First-principles data

| Formula | System | Theory | Remark | Result |
|---|---|---|---|---|
| (011) surface of antipolar orthorhombic (Pbca) Hf0.5Zr0.5O2 | long axis a, with water at a chemical potential of -1.0 eV from a free molecule's energy at 0 K, lowest termination found | r²SCAN+rVV10 | not checked against measurements | surface energy 2.06 J/m²; water coverage 0 H2O per nm² |
| exposed (101) plane of monoclinic HfO$_{2}$ (P21/c) | bare, lowest termination found | r²SCAN+rVV10 | not checked against measurements | surface energy 2.13 J/m² |
| the (100) surface of polar orthorhombic (Pca21) ZrO2 | polar axis c, with water at a chemical potential of -1.0 eV from a free molecule's energy at 0 K, lowest termination found | r²SCAN+rVV10 | this method missed its lab check | surface energy 1.14 J/m² |